Formula  Space group  Theory  Cell volume per atom [Å³ per atom]
TaNbInC  #164  rev-vdW-DF2  15.7